Calculated properties

PBEsol ΔSCF on HSE06 geometries predicts that an O atom (bonded to 3 Al at 1.77 to 1.81 Å; 5.4 Å into the amorphous Al2O3 from the interface at the Ga face (0001) of Al0.25Ga0.75N) in a stack of Al0.25Ga0.75N(0001) with an overlayer of Al2O3 (remark: atoms' shifts narrowly missed their lab check; one small model of the interface; the glass has partly ordered) has an O 1s core-level shift with respect to the mean binding energy in the a-Al2O3 interior of 0.41 eV, an O 1s BE shift due to initial-state effects, relative to the average BE inside the a-Al2O3 layer of 0.22 eV and a final-state term of ΔEB(O 1s) relative to the mean line inside the a-Al2O3 of 0.19 eV.
ωB97M-V//ωB97X-D3(BJ) predicts that gaseous GeMeBr2 (name: dibromo(methyl)germanium) has a Ge 4p AO contribution to the ionized MO (vertical ionization) of 36 %, a Br 4p AO contribution to the ionized MO (vertical ionization) of 31 %, a Ge 4s AO contribution to the ionized MO (vertical ionization) of 17 %, a C 2p AO contribution to the ionized MO (vertical ionization) of 9 % and a root-mean-square orbital radius r_rms of the electron removed by vertical ionization of 2.0 angstrom.
harmonic transition-state theory on r2SCAN+rVV10//rev-vdW-DF2 gives CCHCHCHC(a) → CHCHC(a) + CHC(a) at the Al-terminated Al3Ta(110) surface (remark: the same calculation in rev-vdW-DF2 missed its lab check on barriers) a lg(k_fwd/s⁻¹) at 200 °C of -4.3, a lg(k_fwd/s⁻¹) at 300 °C of -1.3, a lg(k_fwd/s⁻¹) at 400 °C of 0.9 and a log10 kb (s⁻¹ per site, unit coverages) at 300 °C of 2.3.
PBE0-D3(BJ)//ωB97X-D3(BJ) predicts that the gas-phase dissociative ionization e⁻ + Ge(allyl)Me3 → Ge(allyl)Me2 + CH3⁺ + 2 e⁻ (remark: not checked against measurements) has a 0 K thermochemical threshold energy of 13.30 eV.
r2SCAN gives F on O's site in amorphous In-Ga oxide (In:Ga = 1:5) (at an O site originally bonded to Ga at 1.87 Å, Ga at 1.94 Å, In at 2.16 Å, Fermi level at the conduction band minimum, against ½F2 and ½O2) (remark: a learned potential made the glass; not checked against measurements; one site in one model) a defect formation energy, q = +1 of -0.24 eV and a defect formation energy, q = -1 of -0.06 eV.
ωB97M-V//ωB97X-D3(BJ) gives the gas-phase dissociation Mo(NtBu)Br2⁺ → Mo(NtBu)Br + Br⁺ (remark: not checked against measurements) a dissociation energy D_0 of 7.38 eV.
r2SCAN gives H_O in low-density a-InGaZnO4 (5.53 g/cm³) (remark: a learned potential made the glass; not checked against measurements; leaves out levels buried in the valence band; some of its traps are shallow in r2SCAN, and may ionise in a larger cell) a σ_sites of the occupied KS defect level, charge -1 of 0.32 eV.
r2SCAN+rVV10 predicts that P21/c-phase HfO2 doped with silicon (3.12% of cations) and containing uncompensated oxygen vacancies (1.56% of oxygen sites) (fully relaxed, single Hf31SiO63 SQS) has an effective coordination number of Si of 3.0, a mean bond length at Si sites of 1.722 angstrom, an effective coordination number of Hf of 6.6, a mean bond length at Hf sites of 2.121 angstrom, an effective coordination number of O of 3.3 and a mean bond length at O sites of 2.108 angstrom.